compound & system & method & remark & C_Q(¹⁷O) [MHz] & quadrupolar asymmetry parameter η$_Q$ \\
\hline
a-InGaZnO$_4$ cooled at a rate of 270 × 10¹² K/s & O atom (bonded to 2 Ga and 1 Zn; 3.09 Å from the defect) at an O vacancy holding one H (charge +1; as H on metal; the missing O was bonded to 1 In, 1 Ga and 1 Zn; nearest metals Ga at 1.8 Å, Zn at 1.9 Å, In at 2.2 Å, Zn at 3.2 Å and Ga at 3.2 Å) & DFT-r2SCAN & such values missed their lab check; a learned potential made the glass & 3.85 & 0.65 \\